First-principles data

Task: estimate the LAK on r²SCAN geometries result for an O atom (bonded to 1 In and 2 Ga; 2.74 Å from the defect) (the higher in coupling of 2 such) at interstitial H (charge -1; as H on metal; nearest metals In at 1.9 Å, In at 2.0 Å, Ga at 3.0 Å, Ga at 3.2 Å and In at 3.4 Å) in amorphous InGaZnO_x (In/Ga/Zn molar ratio 2/3/1) (remark: such values missed their lab check; a learned potential made the glass; the structure isn't a minimum in HSE06; usually not the lowest form at this charge).
Answer: C_Q (e²qQ/h) of ¹⁷O 5.16 MHz

Q: What does DFT-r2SCAN give for an O atom (bonded to 3 Ga at 1.82 to 2.02 Å) in a-InGaO (In:Ga = 1:2) (defect-free, melt-quenched sample 3) (remark: such values missed their lab check; a learned potential made the glass)?
A: The C_Q (e²qQ/h) of ¹⁷O is 4.86 MHz and the EFG asymmetry parameter η is 0.47.

Q: What does HSE06 on r²SCAN geometries give for an O atom (bonded to 1 Ga and 2 Zn; 2.85 Å from the defect) at an O vacancy holding two H (charge +2; as one H on metal and a hydroxyl; the missing O was bonded to 2 Ga and 1 Zn; nearest metals Ga at 1.7 Å, Ga at 1.9 Å, Zn at 2.3 Å, Zn at 2.7 Å and Ga at 3.4 Å) in amorphous Ga-Zn oxide (Ga:Zn = 1:1) (remark: such values missed their lab check; a learned potential made the glass)?
A: The C_Q (e²qQ/h) of ¹⁷O is -4.42 MHz.

Q: What does HSE06 on r²SCAN geometries give for an O atom (bonded to 2 In and 1 Ga; 3.49 Å from the defect) at an O vacancy holding one H (charge -1; as H on metal; the missing O was bonded to 2 In and 1 Ga; nearest metals Ga at 1.9 Å, In at 2.2 Å, In at 2.3 Å, In at 3.0 Å and In at 3.6 Å) in a-InGaO (In:Ga = 2:1) (remark: such values missed their lab check; a learned potential made the glass; it may ionize in a larger cell; metals trap two of the electrons, and in HSE06 such forms are almost never as stable as charge +1; includes a lasting rearrangement of the glass)?
A: The C_Q (e²qQ/h) of ¹⁷O is 4.93 MHz.

Task: estimate the DFT-r2SCAN result for an O atom (bonded to 3 Ga; 3.66 Å from the defect) at an O vacancy (charge +2; the missing O was bonded to 1 In and 2 Ga; nearest metals Ga at 2.1 Å, In at 2.3 Å, Ga at 3.1 Å, Ga at 3.5 Å and In at 3.6 Å) in a-InGaO (In:Ga = 1:5) (remark: such values missed their lab check; a learned potential made the glass).
Answer: C_Q (e²qQ/h) of ¹⁷O -5.15 MHz and EFG asymmetry parameter η 0.71

Task: estimate the HSE06 on r²SCAN geometries result for an O atom (of a hydroxyl; neighbours Zn at 1.94 Å (which has 4 O), Zn at 1.99 Å (5 O), Zn at 2.07 Å (5 O); H at 0.991 Å; 0.99 Å from the defect) at interstitial H (charge +1; as a hydroxyl; nearest metals Zn at 2.3 Å, Zn at 2.4 Å, Zn at 2.5 Å, Ga at 2.8 Å and Zn at 2.8 Å) in amorphous In-Ga-Zn oxide (In:Ga:Zn = 1:3:6) (remark: such values missed their lab check; a learned potential made the glass).
Answer: C_Q (e²qQ/h) of ¹⁷O -4.67 MHz and EFG asymmetry parameter η 0.33

Task: estimate the DFT-r2SCAN result for an O atom (bonded to 3 Ga and 1 Zn; 3.02 Å from the defect) at an O vacancy (charge 0; the missing O was bonded to 3 Ga; nearest metals Ga at 1.5 Å, Ga at 1.9 Å, Ga at 2.2 Å, Ga at 3.1 Å and Zn at 3.4 Å) in a-GaZnO (Ga:Zn = 2:1) (remark: such values missed their lab check; a learned potential made the glass; includes a lasting rearrangement of the glass).
Answer: C_Q (e²qQ/h) of ¹⁷O -2.02 MHz and EFG asymmetry parameter η 0.57

Q: What does HSE06 on r²SCAN geometries give for an O atom (bonded to 1 Ga and 3 Zn; to 1 Ga and 2 Zn without the defect; 2.63 Å from the defect) at an O vacancy holding one H (charge -1; as H on metal; the missing O was bonded to 1 In, 1 Ga and 1 Zn; nearest metals Zn at 2.2 Å, Ga at 2.2 Å, In at 2.5 Å, Ga at 2.8 Å and Zn at 3.1 Å) in amorphous InGaZnO_x (In/Ga/Zn molar ratio 1/4/1) (remark: such values missed their lab check; a learned potential made the glass; it may ionize in a larger cell; metals trap two of the electrons, and in HSE06 such forms are almost never as stable as charge +1)?
A: The C_Q (e²qQ/h) of ¹⁷O is -2.35 MHz.

Q: What does HSE06 on r²SCAN geometries give for an O atom (bonded to 1 Ga and 2 Zn at 1.84 to 1.98 Å) in a-GaZnO (Ga:Zn = 1:2) (defect-free, melt-quenched sample 6) (remark: such values missed their lab check; a learned potential made the glass)?
A: The C_Q (e²qQ/h) of ¹⁷O is 4.47 MHz.

Task: estimate the DFT-r2SCAN result for an O atom (bonded to 2 In and 1 Ga at 1.83 to 2.12 Å) in amorphous In-Ga-Zn oxide (In:Ga:Zn = 3:1:1) (defect-free, quenched sample 5) (remark: such values missed their lab check; a learned potential made the glass).
Answer: C_Q (e²qQ/h) of ¹⁷O 2.92 MHz and EFG asymmetry parameter η 0.17

Task: estimate the DFT-r2SCAN result for an O atom (bonded to 3 Ga; 3.24 Å from the defect) at an O vacancy (charge 0; the missing O was bonded to 3 Ga; nearest metals Ga at 1.6 Å, Ga at 1.6 Å, Ga at 2.7 Å, Ga at 3.1 Å and Ga at 3.6 Å) in amorphous Ga2O3 (remark: such values missed their lab check; a learned potential made the glass).
Answer: C_Q (e²qQ/h) of ¹⁷O 6.50 MHz and EFG asymmetry parameter η 0.78

Task: estimate the LAK on r²SCAN geometries result for an O atom (bonded to 2 In and 2 Zn; to 3 In and 2 Zn without the defect; 2.63 Å from the defect) at an O vacancy holding one H (charge -1; as H on metal; the missing O was bonded to 3 In and 1 Zn; nearest metals In at 2.0 Å, In at 2.0 Å, Zn at 2.3 Å, In at 2.5 Å and In at 3.7 Å) in amorphous In-Ga-Zn oxide (In:Ga:Zn = 5:1:3) (remark: such values missed their lab check; a learned potential made the glass; it may ionize in a larger cell; metals trap two of the electrons, and in HSE06 such forms are almost never as stable as charge +1).
Answer: C_Q (e²qQ/h) of ¹⁷O -1.67 MHz

Q: What does DFT-r2SCAN give for an O atom (bonded to 3 Ga; 2.62 Å from the defect) at interstitial H (charge -1; as H on metal; nearest metals Ga at 1.6 Å, Ga at 2.3 Å, Ga at 2.8 Å, Ga at 2.9 Å and Zn at 3.0 Å) in a-GaZnO (Ga:Zn = 5:1) (remark: such values missed their lab check; a learned potential made the glass; usually not the lowest form at this charge)?
A: The C_Q (e²qQ/h) of ¹⁷O is 5.40 MHz and the EFG asymmetry parameter η is 0.13.

Q: What does DFT-r2SCAN give for an O atom (bonded to 2 In and 1 Ga; 3.57 Å from the defect) at interstitial H (charge +1; as a hydroxyl; nearest metals In at 2.8 Å, Zn at 2.8 Å, In at 2.9 Å, Ga at 3.4 Å and In at 3.7 Å) in amorphous In-Ga-Zn oxide (In:Ga:Zn = 10:1:1) (remark: such values missed their lab check; a learned potential made the glass; includes a lasting rearrangement of the glass)?
A: The C_Q (e²qQ/h) of ¹⁷O is 5.61 MHz and the EFG asymmetry parameter η is 0.40.

Task: estimate the HSE06 on r²SCAN geometries result for an O atom (neighbours Ga at 1.93 Å (which has 3 O), Zn at 2.06 Å (5 O), In at 2.11 Å (6 O), In at 2.30 Å (6 O); 3.07 Å from the defect) at an O vacancy (charge 0; the missing O was bonded to 1 In, 1 Ga and 1 Zn; nearest metals Ga at 1.7 Å, Zn at 1.9 Å, In at 2.4 Å, Zn at 3.0 Å and Zn at 3.5 Å) in amorphous InGaZnO_x (In/Ga/Zn molar ratio 4/2/3) (remark: such values missed their lab check; a learned potential made the glass).
Answer: C_Q (e²qQ/h) of ¹⁷O -2.05 MHz and EFG asymmetry parameter η 0.82

Task: estimate the LAK on r²SCAN geometries result for an O atom (bonded to 4 In; 3.20 Å from the defect) at an O vacancy holding two H (charge +2; as one H on metal and a hydroxyl; the missing O was bonded to 2 In and 1 Ga; nearest metals In at 2.0 Å, In at 2.1 Å, Ga at 2.8 Å, Ga at 3.0 Å and Ga at 3.4 Å) in amorphous InGaZnO_x (In/Ga/Zn molar ratio 3/2/1) (remark: such values missed their lab check; a learned potential made the glass; the sign means little, as η is near 1).
Answer: C_Q (e²qQ/h) of ¹⁷O -0.95 MHz

Q: What does HSE06 on r²SCAN geometries give for an O atom (bonded to 1 In, 1 Ga and 2 Zn; 2.98 Å from the defect) at an O vacancy (charge +2; the missing O was bonded to 3 In and 1 Zn; nearest metals In at 2.2 Å, Zn at 2.4 Å, In at 2.4 Å, In at 2.5 Å and Zn at 2.8 Å) in amorphous InGaZnO_x (In/Ga/Zn molar ratio 2/1/3) (remark: such values missed their lab check; a learned potential made the glass)?
A: The C_Q (e²qQ/h) of ¹⁷O is -2.53 MHz.

Q: What does HSE06 on r²SCAN geometries give for an O atom (bonded to 1 Ga and 3 Zn; 3.15 Å from the defect) at an O vacancy (charge 0; the missing O was bonded to 4 Zn; nearest metals Zn at 1.6 Å, Zn at 1.7 Å, Zn at 1.9 Å, Zn at 2.4 Å and Zn at 3.1 Å) in a-GaZnO (Ga:Zn = 1:5) (remark: such values missed their lab check; a learned potential made the glass; the sign means little, as η is near 1)?
A: The C_Q (e²qQ/h) of ¹⁷O is -2.57 MHz.

Q: What does LAK on r²SCAN geometries give for an O atom (bonded to 2 In and 1 Zn; to 2 In and 2 Zn without the defect; 3.01 Å from the defect) at an O vacancy (charge 0; the missing O was bonded to 3 In; nearest metals In at 1.3 Å, In at 1.7 Å, In at 3.4 Å, Zn at 3.5 Å and In at 3.5 Å) in a-InZnO (In:Zn = 2:1) (remark: such values missed their lab check; a learned potential made the glass; the structure isn't a minimum in HSE06; it may ionize in a larger cell; includes a lasting rearrangement of the glass)?
A: The C_Q (e²qQ/h) of ¹⁷O is 3.32 MHz.

Q: What does LAK on r²SCAN geometries give for an O atom (bonded to 1 In and 3 Zn; 3.10 Å from the defect) at an O vacancy (charge +2; the missing O was bonded to 2 In and 2 Zn; nearest metals Zn at 2.3 Å, In at 2.3 Å, In at 2.4 Å, Zn at 2.9 Å and Zn at 3.2 Å) in amorphous In-Ga-Zn oxide (In:Ga:Zn = 1:1:2) (remark: such values missed their lab check; a learned potential made the glass; includes a lasting rearrangement of the glass)?
A: The C_Q (e²qQ/h) of ¹⁷O is 2.53 MHz.

Task: estimate the LAK on r²SCAN geometries result for an O atom (bonded to 2 In, 1 Ga and 1 Zn; 2.48 Å from the defect) at interstitial H (charge -1; as H on metal; nearest metals Ga at 1.6 Å, Zn at 1.8 Å, In at 2.5 Å, Zn at 2.7 Å and Ga at 3.1 Å) in amorphous In-Ga-Zn oxide (In:Ga:Zn = 4:1:1) (remark: such values missed their lab check; a learned potential made the glass; usually not the lowest form at this charge; includes a lasting rearrangement of the glass).
Answer: C_Q (e²qQ/h) of ¹⁷O 3.01 MHz

Task: estimate the HSE06 on r²SCAN geometries result for an O atom (bonded to 3 In and 1 Zn; 2.94 Å from the defect) at an O vacancy holding one H (charge +1; as H on metal; the missing O was bonded to 2 In and 2 Zn; nearest metals Zn at 1.9 Å, In at 2.1 Å, In at 2.2 Å, Zn at 2.3 Å and Zn at 3.0 Å) in a-InZnO (In:Zn = 1:1) (remark: such values missed their lab check; a learned potential made the glass).
Answer: C_Q (e²qQ/h) of ¹⁷O -3.64 MHz

Q: What does DFT-r2SCAN give for an O atom (bonded to 1 In and 3 Zn; 3.54 Å from the defect) at interstitial H (charge +1; as a hydroxyl; nearest metals Zn at 2.2 Å, Zn at 2.4 Å, Zn at 2.6 Å, Zn at 2.7 Å and In at 2.8 Å) in a-InZnO (In:Zn = 1:5) (remark: such values missed their lab check; a learned potential made the glass)?
A: The C_Q (e²qQ/h) of ¹⁷O is -2.94 MHz and the EFG asymmetry parameter η is 0.14.

Q: What does HSE06 on r²SCAN geometries give for an O atom (bonded to 1 In, 1 Ga and 2 Zn; 3.97 Å from the defect) at an O vacancy with one H 3.6 Å away (charge -1; as H on metal; the missing O was bonded to 3 In and 1 Ga; the metals nearest to the vacant site are Zn at 1.5 Å, Ga at 1.6 Å, In at 2.5 Å, Zn at 2.8 Å and Zn at 3.5 Å) in amorphous InGaZnO_x (In/Ga/Zn molar ratio 3/1/2) (remark: such values missed their lab check; a learned potential made the glass; it may ionize in a larger cell; metals trap two of the electrons, and in HSE06 such forms are almost never as stable as charge +1)?
A: The C_Q (e²qQ/h) of ¹⁷O is -2.89 MHz.